[LAK on r2SCAN geometries] amorphous GaZnO_x (Ga/Zn = 1/5), Zn atom (bonded to 4 O; 3.79 Å from the defect) at interstitial H (charge -1; as H on metal; nearest metals Zn at 1.6 Å, Zn at 1.8 Å, Zn at 3.0 Å, Zn at 3.0 Å and Zn at 3.2 Å) (remark: such values missed their lab check; a learned potential made the glass; usually not the lowest form at this charge): C_Q (e²qQ/h) of ⁶⁷Zn = 10.8 MHz
[harmonic transition-state theory on r2SCAN+rVV10//rev-vdW-DF2] N2(ads) → 2 N(ads) on Mo(321) covered with 12.6 NH nm⁻², slab area 1.11 × 10⁻¹⁴ cm² per cell (remark: the same calculation in rev-vdW-DF2 missed its lab check on clean surfaces' barriers; the barrier may be too high, as the path starts above the reactants' lowest state; the layer rearranges into a higher form than its reference, and a lower one may exist; any barrier to entering the layer is left out): base-10 logarithm of the reaction probability per incident gas molecule at 300 °C, if not blocked by the layer = -4.8
[PBE0-D3(BJ)/SMD//B3LYP-D4 with no outer waters] aqueous conversion of [Co(C2H6NO)(H2O)4]²⁺ (octahedral, singlet, ligand bound by 1 alcohol O and 1 amine N) to [Co(C2H6NO)(H2O)4]²⁺ (octahedral, quintet, ligand bound by 1 alcohol O and 1 amine N), ligand, in any protonation state: ethanolamine (remark: not checked against measurements): standard Gibbs energy change at 25 °C = -7.9 kJ mol⁻¹
[rev-vdW-DF2] clean amorphous InGaZnO4 surface, band of the symmetric C-H stretch of CH3 bonded to Al (the lower in wavenumber of 2 such; one mode per cell) at the reacting site before the step AlMe2* → AlMe* + Me* (earlier: AlMe3 monomer dissociates at its bond to Me), computational cell 1.2 nm² in area (remark: one small patch, and a learned potential made the glass): d_avg of the bonds involved in the stretching mode = 1.109 angstrom
[binary-encounter-Bethe (BEB) theory on G0W0 levels//ωB97X-D3(BJ)] gaseous Ti(OiPr), name: isopropoxotitanium (remark: not checked against measurements; a ground state's spin is unsure): total electron-impact ionization cross section at the peak = 16.1 Å², E(σ_max) for electron-impact ionization = 72 eV
[r2SCAN ΔSCF on HSE06 geometries] Al2O3 on a 4H-SiC(0001) substrate, O atom (bonded to 3 Al at 1.78 to 2.08 Å; 1.9 Å from the defect's centre; 2.5 Å into the amorphous Al2O3 from the interface at the C face (000-1) of 4H-SiC) at an O vacancy (charge +2; 2.1 Å into the amorphous Al2O3 from the interface at the C face (000-1) of 4H-SiC) in a stack (remark: atoms' shifts narrowly missed their lab check; one small model of the interface; includes a wider rearrangement of the stack): O 1s CLS vs. mean BE inside defect-free a-Al2O3 = 0.22 eV
[harmonic transition-state theory on optB88-vdW//rev-vdW-DF2] the reaction Si2Cl6* → SiCl2SiCl3* + Cl* on Si-terminated TaSi2(10-12) precovered with 15.7 F per nm², 1.53 nm² cell (remark: the same calculation in rev-vdW-DF2 missed its lab check on clean surfaces' barriers; the layer has a lower arrangement that the search missed; the barrier may be far too high, as the path may not begin at the reactant's lowest pose; the surface itself rearranges; counts from the reactant's rearranged layer; the top may be too high, as its layer is in a higher form than the reactant's; the search may have missed a lower arrangement of the layer; may include a further rebuilding of the surface; no saddle was found on the path; may be too fast, as any rise to the separated fragments isn't counted): base-10 logarithm of the reaction probability per incident gas molecule at 300 °C, if not blocked by the layer = -17.9
[PBEsol] tantalum (Im-3m), random substitution of tantalum by iridium, concentration of 12.0 per 100 host sites: density of states at the Fermi level = 0.85 states/(eV atom)
[PBEsol] Sn_5 cluster on H-terminated 4H-SiC(0001) (one H per top-layer Si atom), no chemical reaction with the support (remark: the same calculation in r2SCAN+rVV10 missed its lab check; the flat form may be barely stable, or a saddle): energy difference between heaped or upright and flat-lying structures (former minus latter) = -1.17 eV
[r²SCAN] bixbyite indium oxide (Ia-3), S_O, charge 0, C1 symmetry, atom: the defect's S, with 4 In and 2 O as neighbours: highest single-atom vibrational wavenumber with all other atoms frozen = 449 cm-1, single-atom vibrational frequency along the axis of intermediate stiffness with all other atoms frozen = 310 cm-1, single-atom vibrational frequency in the softest direction with all other atoms frozen = 282 cm-1
[ωB97M-V//ωB97X-D3(BJ)] gas-phase dissociation WCl5(py)⁺ → WCl4(py)⁺ + Cl, py: pyridine (remark: not checked against measurements; far from the other functionals): 0 K dissociation energy = 2.00 eV
[r2SCAN on r2SCAN+rVV10 geometries] adsorbate-free Al (111) facet, C atom (bonded to 3 H and N; one of 6 alike) of intact adsorbed HfCp(NMe2)3, areal coverage of 0.91 per square nanometer: Bader charge on C in the ground state = 0.36 e, range (max − min) of C 1s shifts over like atoms in the initial-state approximation = 0.43 eV
[RPBE on r2SCAN geometries] HfB2 (P6/mmm), Re on Hf's site, rich limits set by the pure elements or spontaneous vacancies, ignoring other compounds (remark: not checked against measurements; may not be converged with the cell's size): defect formation energy of dissolved Re, Hf-rich chemical potentials, bulk Re reference = 3.89 eV, defect formation energy of dissolved Re, B-rich chemical potentials, bulk Re reference = 0.96 eV
[rev-vdW-DF2] HI* scission (→ H* + I*) on ZrSi2(021), Si-terminated, with lattice parameters c < a < b (remark: the saddle is mainly another motion than the bond's breaking): I–H distance in the transition state, breaking bond = 1.71 angstrom, magnitude of the imaginary vibrational wavenumber at the saddle point, slab kept rigid = 370 cm-1, net QTAIM charge on the adsorbate in the transition state = -0.05 e, ZPE correction to the forward barrier = -0.04 eV
[DD-r2SCAN] wurtzite GaN (P63mc), Si on Ga's site next to a vacancy of Ga, net spin 1 μB at charge -1 and 0 μB at charge -2 (remark: from an extrapolated curve; such barriers missed their lab check, and real ones can be far lower): classical barrier for hole capture at charge state -2 (configuration-coordinate diagram) = 1.30 eV
[r2SCAN with HSE06 band edges] α-tellurium dioxide, Au_i, under the most favourable growth conditions for the dopant, Δμ_Au = 0 eV relative to the elemental phase (remark: a lower state may be missing; an unsure finite-size correction; not checked against measurements): ΔE_f(q = +3) with the Fermi energy at the VBM = -1.33 eV
[ωB97M-V//ωB97X-D3(BJ)] the gas-phase protolysis MoO2I2 + CH3CH(CH3)OH → MoO2(CH3CH(CH3)O)I + HI: quantum tunnelling correction factor at 100 °C from the Eckart model for the highest transition state = 1.5, quantum tunnelling correction factor at 200 °C from the Eckart model for the highest transition state = 1.3, quantum tunnelling correction factor at 300 °C from the Eckart model for the highest transition state = 1.2, quantum tunnelling correction factor at 400 °C from the Eckart model for the highest transition state = 1.1
[transition-state theory on ωB97M-V//r2SCAN+rVV10] otherwise clean GaSb(110) surface, reaction PH3(g) + Cl* → PH2* + HCl(g) (exchange with a surface group; the molecule's H atom bonds to the surface group's Cl atom, and the rest of the molecule stays on the surface) at a surface Ga atom, Sb-H at a neighbouring site, 1.58 nm² periodic surface cell (remark: not checked against measurements; the products lie above the transition state; the saddle may be that of another motion): log₁₀ of the rate of crossing the barrier from the gas, per free site, in s⁻¹, at p = 1 Torr and T = 400 °C = 1.3, log₁₀ of the rate of crossing the barrier from the gas, per free site, in s⁻¹, at p = 1 Torr and T = 550 °C = 1.7, log₁₀ of the rate of crossing the barrier from the gas, per free site, in s⁻¹, at p = 1 Torr and T = 700 °C = 2.0, log₁₀ of the first-order rate constant for reaction from the adsorbed state, in s⁻¹, at 400 °C = 4.9, log₁₀ of the first-order rate constant for reaction from the adsorbed state, in s⁻¹, at 550 °C = 6.5, log₁₀ of the first-order rate constant for reaction from the adsorbed state, in s⁻¹, at 700 °C = 7.5
[PBEsol] Co substituting for Si at the (101) twin boundary in C54 TiSi2, one solute atom per 0.80 nm², with a the shortest axis and c the longest (remark: not checked against measurements): impurity segregation energy at the most favourable site with respect to a substitutional lattice site in bulk TiSi2 (negative = exothermic) = -1.02 eV
[HSE06-D3(BJ) on r2SCAN+rVV10 geometries] lone Se atom on free-standing monolayer h-BN with one B vacancy whose 3 bordering atoms are exchanged for O, at its landing site: calculated band gap at Γ for a periodic sheet of 71 atoms = 3.64 eV
[r2SCAN+rVV10] amorphous SiO2 with 4.1 F atoms/nm², band of the Si-F stretch of F bonded to Si (4 modes per cell), computational cell 1.5 nm² in area (remark: such values missed their lab check in r2SCAN+rVV10; one small patch, and a learned potential made the glass): minimum harmonic wavenumber among the band's modes = 952 cm-1, ω_harm (highest mode of the band) = 986 cm-1, ν̃_harm (E ⊥ surface) = 973 cm-1, harmonic IR band position for light polarized parallel to the surface = 957 cm-1
[DD-r2SCAN] tetragonal strontium titanate (I4/mcm), Cd_Ti, total spin moment of 1 μB in the -1 charge state and 0 μB in the -2 charge state (remark: one charge is never the lowest (negative U); depends on the cell's size; may include a distortion of the host itself; from an extrapolated curve; such values missed their lab check): lattice relaxation energy in charge state -1, starting from the relaxed structure of charge state -2 = 1.26 eV, S (q = -1, from the q = -2 geometry) = 46
[HSE06 on r2SCAN+rVV10 geometries] 2H-MoTe2 (P63/mmc) with 6.25% of the Te atoms replaced by F (1.6×10²¹ cm⁻³), bulk, neutral dopants in a periodic supercell, pristine r2SCAN+rVV10 lattice constants, 3m site symmetry, SOC neglected (remark: not checked against measurements; another form is close in energy, and other methods may prefer it): calculated change in E_g with doping (host-like valence edge to host-like conduction edge) = 0.372 eV
[r2SCAN+rVV10] bare Ru(0001), gain peak (mostly the C-H stretch of CH bonded to two C and N) in the infrared difference spectrum (after less before, reacting groups only, field normal to the surface, 20 cm-1 line width) of the step SiH3(NiPr2) → SiH3* + NiPr2*, 1.0 nm² cell (remark: not checked against measurements; the product may have lower forms): IR intensity gain per cell, expressed as a single line of equal peak height = 39 km/mol
[HSE06 on r2SCAN geometries] Si (Fd-3m), Se on Si's site at the Lomer edge dislocation, Burgers vector 1/2⟨110⟩, line along ⟨110⟩, glide plane (001), core structure: 5/7 ring, one defect per 15.4 Å of line (remark: the same calculation in r2SCAN missed its lab check; may be much too strong, as the cell's other dislocations add to the shear; the crystal between the cell's cores is strongly sheared): binding energy to the dislocation (positive = attractive) at a Fermi level 0.23 eV above the VBM = 0.64 eV, binding energy to the dislocation (positive = attractive) at a Fermi level 0.93 eV above the VBM = 1.17 eV
[r²SCAN] amorphous InZnO_x (In/Zn = 2/1), O atom (bonded to 1 In and 3 Zn; 3.47 Å from the defect) at interstitial H (charge -1; as a hydroxyl; nearest metals Zn at 2.5 Å, In at 2.5 Å, Zn at 2.5 Å, In at 2.9 Å and Zn at 3.1 Å) (remark: not checked against measurements; a learned potential made the glass; it may ionize in a larger cell; metals trap two of the electrons, and in HSE06 such forms are almost never as stable as charge +1; without the cell's charged background, about 0.2 eV higher per unit of positive charge; with the core hole its sign may differ): O 1s binding energy shift in the initial-state approximation, relative to the O mean in the pristine film = 0.13 eV, O 1s binding energy shift in the initial-state approximation, relative to the same atom without the defect = 0.22 eV
[r2SCAN+rVV10//rev-vdW-DF2] adlayer of CH3O on Al-terminated D023-ZrAl3(110), slab area 1.47 × 10⁻¹⁴ cm² per cell (remark: not checked against measurements; the surface itself rearranges; may be far too high, as forms that rebuild the surface were set aside): mean formation energy per adsorbate at 11.6 per nm², referenced to CH4(g), H2O(g) and H2(g) = -0.05 eV, mean formation energy per adsorbate at 12.9 per nm², referenced to CH4(g), H2O(g) and H2(g) = 0.14 eV
[binary-encounter-Bethe (BEB) theory on G0W0 levels//ωB97X-D3(BJ)] gaseous WO2(OiPr)2, name: diisopropoxodioxotungsten (remark: not checked against measurements): electron-impact ionisation rate coefficient for Maxwellian electrons at kT = 2 eV = 3.7e-16 m³/s, electron-impact ionisation rate coefficient for Maxwellian electrons at kT = 3 eV = 3.8e-15 m³/s, electron-impact ionisation rate coefficient for Maxwellian electrons at kT = 5 eV = 2.9e-14 m³/s, electron-impact ionisation rate coefficient for Maxwellian electrons at kT = 10 eV = 1.7e-13 m³/s
[HISS] tetragonal rutile tin dioxide, Y_Sn, total spin moment of 2 μB in the +1 charge state and 1 μB in the 0 charge state (remark: such barriers missed their lab check, and real ones can be far lower): ΔE_b for electron capture, q = +1 (classical, from potential energy curves along the configuration coordinate) = 0.46 eV, Marcus electron-capture barrier, q = +1 = 0.49 eV, classical barrier for hole capture at charge state 0 (configuration-coordinate diagram) = 0.04 eV, Marcus barrier height for hole trapping at the defect with charge 0 = 0.04 eV
[r2SCAN molecular dynamics] rearranged amorphous HfO2 with F, recoil ejection of HfF from the surface, outward normal recoil of the entire HfF group, E = 17.19 eV (2 Hf-O + 3 Hf-F bonds to the substrate, Hf depth 1.90 Å from the topmost atom), 1.19 nm² lateral cell, 0 K, 1 trajectory, ejected fragment = kicked atoms + ligands carried along − any that split off (remark: a learned potential made the glass): drag-back force on the escaping fragment at 168.64 fs = 1.16 eV/Å, drag-back force on the escaping fragment at 215.41 fs = 0.38 eV/Å
[r²SCAN] amorphous GaZnO_x (Ga/Zn = 1/1), Ga atom (bonded to 4 O and 1 H; to 5 O without the defect; 1.73 Å from the defect) at an O vacancy holding one H (charge -1; as H on metal; the missing O was bonded to 1 Ga and 3 Zn; nearest metals Zn at 1.7 Å, Ga at 1.7 Å, Zn at 1.8 Å, Zn at 2.1 Å and Zn at 3.7 Å) (remark: not checked against measurements; a learned potential made the glass; it may ionize in a larger cell; metals trap two of the electrons; without the cell's charged background, about 0.2 eV higher per unit of positive charge; with the core hole its sign may differ): Ga 1s binding energy shift in the initial-state approximation, relative to the Ga mean in the pristine film = -0.10 eV, Ga 1s binding energy shift in the initial-state approximation, relative to the same atom without the defect = 0.19 eV
[ωB97X-D3(BJ)] gas-phase ligand exchange MnCp2 + Al(CH3)3 → Mn(CH3)Cp + Al(CH3)2Cp (remark: a ground state's spin is unsure): reaction entropy change ΔS at 298 K and a pressure of 1 bar = 3.5 J/(mol K), ΔZPE_rxn = 2.8 kJ mol⁻¹